* Cd-substituted 4H-SiC (P63mc, 2.78% of Si atoms replaced, dopant density 1.3×10²¹ cm⁻³), periodic supercell, dopant charge state q = 0, h site next to 4 C, undoped r2SCAN cell parameters, site point group 3m, SOC not included: TASK on r²SCAN geometries (remark: not checked against measurements; another form is close in energy, and other methods may prefer it; the valence band edge is ill-defined) computed center energy of the second-lowest minority-spin in-gap band relative to Ev 0.59 eV, computed energy of the bottom of the second-lowest minority-spin in-gap impurity band above the valence-band maximum 0.47 eV, computed top of the second-lowest in-gap impurity band (minority spin) vs. VBM 1.05 eV, occupancy of the second-lowest minority-spin band of impurity states in the forbidden gap 4 %, percentage of the second-lowest minority-spin in-gap impurity band on Cd 19 %, projection of the second-lowest minority-spin in-gap impurity band onto the atoms adjacent to Cd 39 %
* zinc monoxide, defect pair of a copper dopant on a zinc site and a sulfur dopant on an oxygen site (CuZn–SO), charge 0, spin 1/2, about Cs symmetry, nucleus: O with 3 Zn at 1.94 Å and 1 Cu at 2.12 Å, 2.12 Å from the atom with the most spin: DFT-HSE06 (remark: rough, as it's sensitive to the k-mesh) ¹⁷O HFC principal value Aii (lowest in magnitude) -0.50 MHz, ¹⁷O A-tensor eigenvalue of intermediate magnitude 2.79 MHz, ¹⁷O HFC principal value Aii (greatest in magnitude) 3.81 MHz, A_iso^core(¹⁷O) 0.71 MHz
* baddeleyite-type hafnium(IV) oxide, defect pair of a tungsten dopant on a hafnium site and a vacant hafnium site (WHf–VHf), charge -1, spin 1/2, about C1 symmetry, nucleus: Hf with 7 O at 2.04 to 2.26 Å, 4.28 Å from the atom with the most spin: DFT-HSE06 (remark: this charge is never the stable one) atomic spin population (Voronoi partitioning) 0.001 electrons
* O vacancy near the interface of HfO2/SiO2 on Si(001) (model 2), 0.1 Å into the amorphous SiO2 from interface 3, the second interface of SiO2 with HfO2, at a site bonded to 1 Hf + 1 Si, Fermi level at the VBM of Si, against O2 molecules: DFT-r2SCAN (remark: one site in one model; a nearby site is lower; a lower state of another sort isn't counted; includes a wider rearrangement of the stack; not converged with the cell's size; not checked against measurements) defect formation energy in charge state +2 5.38 eV
* an O vacancy near the interface of SiO2 on Si(001) (model 2), 1.4 Å into the Si from interface 1, total charge 0, reaction: Si-Si + HCl → Si-Cl + H-Si: DFT-HSE06 (remark: one path at one site in one model; may include a change elsewhere in the stack; not checked against measurements) ΔEIS vs. neutral site + HCl(g) 0.14 eV, saddle-point energy relative to the neutral site and HCl at infinite separation 1.68 eV, EFS relative to neutral site + HCl(g) 0.22 eV
* H interstitial in amorphous In-Ge-O (In:Ge = 5:1): HSE06 (relaxed in HSE06) (remark: a learned potential made the glass; not checked against measurements; the RPA puts such levels lower in energy) inter-sample SD of the (+1/-1) defect transition level from each charge state's minimum-energy site (non-hydride configurations excluded at q = -1) 0.16 eV
* (10-10)-oriented β-Si3N4 with 4.5 NH2 and 4.5 NH surface species per nm², band of the rock of CH3 bonded to N (the 2nd highest in wavenumber of 3 such; 3 modes per cell) at the reacting site after the step N-H* + Hf(NMe2)4 → N-Hf(NMe2)3* + HNMe2, simulation cell of 1.3 nm²: r²SCAN+rVV10 (remark: the product may have lower forms) contrib. of named motion to band 76 %
* TaN in P-62m, B trapped at a vacancy of Ta, the lowest of the inequivalent Ta sites, B next to 2 N, including the vacancy's formation, B taken from α-rhombohedral B, removed Ta referred to the pure element: r²SCAN+rVV10 on rescaled r²SCAN geometries (remark: not checked against measurements) energy of solution ΔE_sol (ZPE not included) 4.32 eV
* hydroxylated monoclinic ZrO2(-111), with 4.5 bridging OH per nm², C atom (bonded to 3 H and N; one of 8 alike) of intact adsorbed Hf(NMe2)4, coverage 0.75 per nm²: r²SCAN on r²SCAN+rVV10 geometries (remark: a bond of the surface opens) atoms-in-molecules (AIM) charge on C in the ground state 0.34 e, net Bader charge of the core-ionized carbon atom, core-hole charge included -0.77 e, increase in the adsorbate's Bader electron population with the core hole (an overestimate of the charge transfer) 0.15, initial-state C 1s CLS range over like atoms (max − min) 0.59 eV
* amorphous-phase GeO2, one HF molecule, at one cell's bottleneck, in a ring of 9 Ge and 9 O atoms, centred 2.08 Å from the nearest atom of the undisturbed glass, closest contact H to O 2.19 Å: rev-vdW-DF2 on r²SCAN+rVV10 geometries (remark: not checked against measurements; a learned potential made the glass) permeation barrier (highest point on the lowest-barrier path through the glass, relative to the free gas) -0.05 eV, bottleneck energy of the easiest diffusion path through the glass, relative to the most stable site 0.60 eV
* reaction Cu(hfac)(vtms)* → Cu(vtms)* + hfac* on Al-terminated θ-CuAl2(001) precovered with 5.5 C2H5 per nm², 1.83 nm² cell, hfac: hexafluoroacetylacetonate, vtms: vinyltrimethylsilane, SiC5H12: RPBE//rev-vdW-DF2 (remark: the surface itself rearranges; the layer rearranges into a higher form than its reference, and a lower one may exist; any barrier to entering the layer is left out; no saddle was found on the path) apparent barrier along the proposed path, referenced to the gas-phase reactant 4.25 eV
* SiH2Cl2 adsorbed on a fluorinated α-Al2O3(0001) surface bearing 5.1 terminal F/nm² and 5.1 bridging F/nm², coverage 0.73 per nm², reacted: split into SiH2Cl (on F) and Cl (on Al), 1 Si-Cl bond opened: r²SCAN+rVV10 (remark: not checked against measurements; other products may be lower) energy of reactive adsorption from the gas phase, negative for exothermic adsorption -1.02 eV
* gallium mononitride, defect pair of an arsenic dopant on a nitrogen site and a manganese dopant on a gallium site (AsN–MnGa), net charge +1, electron spin 3/2, roughly Cs local symmetry: PBEsol on HSE06 geometries net unpaired spin on all arsenic atoms combined -0.07 electrons, net unpaired spin on all gallium atoms combined 0.13 electrons, net unpaired spin on all manganese atoms combined 2.73 electrons, net unpaired spin on all nitrogen atoms combined 0.21 electrons
* RuAl(110)/Pca2_1-HfO2(001)/RuAl(110) heterostructure under short-circuit boundary conditions, single-domain slab with 8 cation planes, RuAl in the CsCl structure strained to fit it, atomically abrupt interfaces, polarization measured from the cubic fluorite structure: LDA on r²SCAN+rVV10 geometries (remark: the same calculation in r2SCAN+rVV10 missed its lab check; includes any change in the interface's bonding) electron barrier change ΔΦn upon polarization switching (away from the electrode minus toward it) -0.63 eV
* amorphous SiO2 with an areal fluorine density of 4.1 atoms/nm², etch step (*O)2SiF2 + CF2(g) → (*O)SiF2-CF2-*O (CF2 inserting into the Si-O back bond; once the site has reacted with 1 HF), site with one Si having initial d(Si–F) = 1.56, 1.57 Å and d(Si–O) = 1.60, 1.60 Å, breaking the 1.60 Å bond, cell area 1.45 nm²: r²SCAN+rVV10 (remark: one patch of a glass that a learned potential made; one site of one small amorphous model; the surface is metastable, as it has a lower form) zero-point energy correction to the barrier relative to the adsorbed reactant 0.04 eV, zero-point energy correction to the TS energy with respect to the isolated reactants 0.07 eV, ZPE correction to E_ads (before reaction) 0.03 eV, ZPE(product) − ZPE(separated reactants) 0.12 eV
* first intermediate in the aqueous cleavage of the Si-O bond of SiF-O at a corner of the cage Si4O6, whose other corners bear H (a cluster model of SiO2) by water (helped by H3PO4), 3 further explicit waters, etchant at 1 mol/L, associative path; at this point: adduct: ωB97M-V/SMD//B3LYP-D4 bond order (Wiberg) of the Si–O linkage to the departing fragment 0.62, net atomic charge of the silicon centre from intrinsic atomic orbitals 1.93 e, intrinsic atomic orbital (IAO) charge of the departing oxygen -1.01 e
* gaseous Mo(CH3S)Cl3: r²SCAN-D4//ωB97X-D3(BJ) (remark: the singlet is spin-contaminated, so the true gap may be twice this) singlet energy relative to the triplet 30.5 kJ/mol
* interstitial H near SiO2 on Si-strained Si0.5Ge0.5(001), 0.9 Å from interface 2 in a-SiO2, bonded to 1 O for q = +1 and to 1 Si for q = -1: DFT-r2SCAN (remark: one site in one model; its rebonding leaves an atom further out short of a bond; the same calculation in HSE06 missed its lab check) 0/-1 CTL relative to the Si0.5Ge0.5 VBM 0.23 eV
* TaCl* → Ta* + Cl* on Al-terminated Al3Ta(110) with 2.9 I/nm² precoverage, A = 1.4 nm²: RPBE//rev-vdW-DF2 (remark: this method puts whole depositions too far uphill; an adsorbed state may be short-lived) reaction energy E_rxn, non-interacting separate adsorbates 0.06 eV
* N2H4 on Ru(0001) with 5.9 preadsorbed Cl atoms per nm², A = 1.02 nm²: rev-vdW-DF2 nearest surface Ru distance from adsorbate N 2.17 Å, maximum N-H bond length within the adsorbate 1.04 Å, N–N bond length in the adsorbate 1.47 Å
* adsorbate-free W(110), C atom (bonded to 3 H and C) of intact adsorbed BuSH, 0.88 nm⁻² coverage: RPBE ΔSCF on r²SCAN+rVV10 geometries (remark: not checked against measurements; at best metastable, as a reacted form is lower; the hole is probably overscreened in this small cell) core-level C 1s binding-energy shift (relative to C bonded to 3 H and C in gaseous BuSH, after adding the adsorbate-free surface's work function) -0.91 eV
* (2×2)-O/Ir(111), 0.25 ML in fcc hollow sites, band of the C-C stretch of CH bonded to two C and Ru (mixed with the bend of CH bonded to two C and Ru; the 2nd highest in wavenumber of 4 such; 5 modes per cell) at the reacting site after the step Ru(EtCp)2 → C14H17Ru* + H* (Ru(EtCp)2 dissociates at a C-H bond of an ethyl's CH3), simulation cell of 1.0 nm²: r²SCAN+rVV10 (remark: such values missed their lab check in r2SCAN+rVV10; the product may have lower forms) intensity-weighted centroid of the harmonic frequencies 1401 1/cm, ω_harm (D in place of H) 1325 1/cm
* porous low-k organosilicate glass (SiCOH) with two methyl groups per three Si atoms (simulated as Si27C18O45H54), reaction Si-CH3 + H2S → Si-SH + CH4 of one molecule with one Si-CH3 bond, at one 1.84 Å bond picked as typical, with the attacked Si bonded to O at 1.62, O at 1.62, O at 1.64 and C at 1.84 Å, and the leaving C to H at 1.09, H at 1.09, H at 1.09 and Si at 1.84 Å at angles of 111°, 111° and 111° to the bond: r²SCAN+rVV10 (remark: barely checked against measurements; the glass is a bond-switching model; probably about 0.2 eV too low, to judge by coupled cluster on molecules) transition-state energy relative to the gas-phase molecule and pristine glass 2.22 eV, activation energy relative to the molecule's lowest-energy state next to the bond 2.57 eV
* tetraboron carbide in Cm, interstitial gold (Au_i): DFT-HSE06 (remark: this charge state isn't settled) shortest Au–B bond length, q = +1 2.00 Å, shortest Au–B bond length, q = -3 1.92 Å
* elementary step Al(N(CH3)2)(C5H4Et)* -> Al(N(CH3)2)* + C5H4Et* over Al/Ni-terminated NiAl(110): RPBE//rev-vdW-DF2 (remark: no saddle was found on the path) Ea along the proposed path (from the adsorbed reactant) 0.97 eV
* zirconium disilicide in Cmcm, interstitial lithium (Li_i): DFT-r2SCAN Bader charge on Li 0.78 e, magnetic moment on the Li atom 0 μ_B, defect relaxation volume 9.7 Å³, shortest Li-Si interatomic distance 2.22 Å, shortest Li-Zr interatomic distance 2.85 Å
* aluminium nitride, chromium dopant on an aluminum site (CrAl), charge +1, spin 1, about C3v symmetry, nucleus: Al with 4 N at 1.88 to 1.92 Å, 4.95 Å from the atom with the most spin: DFT-HSE06 ²⁷Al nuclear quadrupole coupling constant (NQCC) 3.60 MHz, EFG asymmetry (Vxx − Vyy)/Vzz 0.00, atomic spin population (Voronoi partitioning) 0.000 electrons
* ordered Hf0.5Zr0.5O2 in Pc, interstitial nitrogen (N_i), μ_tot(q = +3) = 0 μB, μ_tot(q = +2) = 1 μB, q = +3 in a metastable atomic configuration: HISS configuration coordinate displacement ΔQ for the +3/+2 transition 2.92 amu^½ Å, maximum atomic displacement between charge states +3 and +2 0.34 Å
* gas-phase ion-pair formation e⁻ + Sb(OEt)3 → Sb(OEt)2⁻ + OEt⁺ (rearranged) + e⁻: CCSD(T)//ωB97X-D3(BJ) (remark: not checked against measurements) 0 K thermochemical threshold energy 8.43 eV
* elementary step Al(CH3)3* → Al(CH3)2* + CH3* over Al/Cu-terminated η2-CuAl(001) with lattice axes ordered b < c < a: r²SCAN+rVV10//rev-vdW-DF2 (remark: this method puts whole depositions too far uphill) reaction energy E_rxn, non-interacting separate adsorbates -0.12 eV
* shorted metal-ferroelectric-metal structure of Pca2_1 ZrO2(001) with Ti-terminated TiN(111) as top and bottom electrodes, 8 cation planes thick, rock-salt TiN strained to fit the film, abrupt single-domain model, polarization counted from cubic fluorite, with 1/2 O removed and 1/2 F added for each outermost cation at its top interface, at the bottom electrode: PBEsol with a finer k-mesh on r²SCAN+rVV10 geometries (remark: the same calculation in r2SCAN+rVV10 missed its lab check; a band edge is near the Fermi level in r2SCAN+rVV10, so carriers may spill into the film; electrons in the film probably pin an interface's barrier; includes any change in the interface's bonding) electron barrier change ΔΦn upon polarization switching (away from the electrode minus toward it) 0.48 eV
* cubic strontium titanium trioxide in Pm-3m, cobalt dopant on a titanium site (CoTi): DFT-r2SCAN shortest Co–O bond length, q = +3 1.73 Å, Δr(Co) from the lattice site, q = +3 0.24 Å